First-principles data

When 1T-VSe2 (uniaxially strained by +2% along [0001]) is calculated with DFT-LDA (remark: doubtful), the lowest optical phonon at the zone centre (negative if imaginary) is 152.1 cm⁻¹.
We ran HSE on Zn2HfO4 (C2/m) and found that its lowest optical phonon at the zone centre (negative if imaginary) is 83.32 cm⁻¹.
We ran GGA-PBEsol on W2SiC (Imm2) and found that its lowest optical phonon at the zone centre (negative if imaginary) is 155.3 cm⁻¹.
We ran PET-OMAD-S (machine-learned potential) on CaPt3B (P4mm) and found that its lowest optical phonon at the zone centre (negative if imaginary) is 90.72 cm⁻¹.
We ran r²SCAN on GaAl2Sb3 (Imm2) and found that its lowest optical phonon at the zone centre (negative if imaginary) is 64.51 cm⁻¹, its mean lattice thermal conductivity at 300 K is 42.31 W/(m K) and its mean lattice thermal conductivity at 300 K with a single isotope of each element is 43.24 W/(m K).
When Mn2OSe (P3m1) (under 1 GPa pressure) is calculated with N12, the lowest optical phonon at the zone centre (negative if imaginary) is 149.5 cm⁻¹.
In the lab, unstrained CaO (Fm-3m) shows an electronic permittivity of 3.4 (square of refractive index). In the lab, unstrained CaO (NaCl type, Fm-3m) shows a refractive index of 1.84 (average over various wavelengths). When B1 CaO (-0.8% biaxial strain parallel to (111)) is calculated with r²SCAN, the lowest optical phonon at the zone centre (negative if imaginary) is 291.6 cm⁻¹, the mean electronic relative permittivity is 3.529, the long-wavelength refractive index (mean over directions) is 1.879 and the birefringence (extraordinary less ordinary index) is 0.006.
We ran GGA-PBEsol on Pb2Ge2STe3 (R3m) and found that its lowest optical phonon at the zone centre (negative if imaginary) is 28.66 cm⁻¹.